Crystal  Space group  Functional  V/N [Å3/atom]
K$_{2}$CuAlF$_{6}$  No. 225  r²SCAN+rVV10  12.8
Ti$_{7}$C$_{6}$  No. 148  PBEsol  10.7